Formula & System & Functional & Remark & ⟨τ$_{ph}$-def⁻¹⟩ at 2 THz (mass difference only) [ns⁻¹] & ⟨τ$_{ph}$-def⁻¹⟩ at 3 THz (mass difference only) [ns⁻¹] & ⟨τ$_{ph}$-def⁻¹⟩ at 4 THz (mass difference only) [ns⁻¹] & ⟨τ$_{ph}$-def⁻¹⟩ at 6 THz (mass difference only) [ns⁻¹] & ⟨τ$_{ph}$-def⁻¹⟩ at 8 THz (mass difference only) [ns⁻¹] & ⟨τ$_{ph}$-def⁻¹⟩ at 12 THz (mass difference only) [ns⁻¹] \\
\hline
4H-silicon carbide & Rh incorporated on the Si sublattice, 4H structure, h site of the Si sublattice, defect charge +1, 1 × 10^20 defects per cm³, scattering by free carriers omitted & PBEsol (partly with r2SCAN force constants) + T-matrix and Boltzmann transport & the same calculation in r2SCAN missed its lab check on dopants that give free carriers; from a small supercell, whose images affect the defect strongly & 0.74 & 5.5 & 36 & 300 & 75 & 60 \\